Computed values

HSE06+SOC gives holes in orthorhombic Cu$_{2}$GeS$_{3}$ in Imm2 a thermoelectric power (TEP) at 600 K with doping of 1e+18 per cubic centimetre of 560 uV/K, a thermoelectric power (TEP) at 600 K with doping of 1e+19 per cubic centimetre of 418 uV/K, a thermoelectric power (TEP) at 600 K with doping of 1e+20 per cubic centimetre of 225 uV/K and a thermoelectric power (TEP) at 600 K with doping of 1e+21 per cubic centimetre of 71 uV/K. r2SCAN gives monoclinic Y$_{3}$ScS$_{6}$ (yttrium scandium sulfide) in P2$_{1}$/m (remark: without LO-TO splitting) a highest-frequency Γ mode without LO–TO splitting of 360 1/cm. r²SCAN+rVV10 predicts that monoclinic Ba$_{6}$SeS$_{5}$ in C2/m (at T = 300 K) has a median mean free path of heat-carrying phonons of 85 nm, a median speed of heat-carrying phonons of 2.0 km s⁻¹ and a median lifetime of heat-carrying phonons of 38 ps. r²SCAN+SOC gives CaYCuTe2Se in Cmcm (remark: The undoped crystal's own electrons and holes change the coefficient by 10 μV/K or more up to 10¹⁹ per cm³ at 900 K, and the second set's often at heavier doping and lower temperature too. Those values hang on the gap, and on giving electrons and holes the same relaxation time. r2SCAN usually makes a gap too narrow. HSE06 gives these bands a gap of 1.01 eV) an intrinsic a-axis conductivity per unit relaxation time (σ$_{a}$/τ) at T = 600 K of 0.0061 ×10¹⁸ per Ω m s, an intrinsic a-axis conductivity per unit relaxation time (σ$_{a}$/τ) at T = 900 K of 0.11 ×10¹⁸ per Ω m s, a σ$_{bb}$/τ at zero doping and T = 600 K of 0.0033 ×10¹⁸ per Ω m s, a σ$_{bb}$/τ at zero doping and T = 900 K of 0.059 ×10¹⁸ per Ω m s, a σ$_{cc}$/τ at zero doping and T = 600 K of 0.0033 ×10¹⁸ per Ω m s and a σ$_{cc}$/τ at zero doping and T = 900 K of 0.048 ×10¹⁸ per Ω m s. r2SCAN predicts that orthorhombic intermetallic BaZn$_{3}$ in Pmmn has a median phonon energy weighted by contribution to the resistivity at 77 K of 8.0 meV. r2SCAN predicts that tetragonal Zn$_{2}$AgBO$_{4}$ in I$\bar{4}$2m has a frequency of the highest polar LO mode of 972 1/cm. r2SCAN gives orthorhombic ordered Cd$_{0.75}$Zn$_{0.25}$O in Pmn2$_{1}$ a mean on-site force constant Φ$_{ii}$ of Cd of 146 N/m, a mean on-site force constant Φ$_{ii}$ of Zn of 168 N/m and a mean on-site force constant Φ$_{ii}$ of O of 164 N/m. r2SCAN gives La2GaAlO6 in C2/m an average volume per atom of 11.3 Å^3/atom.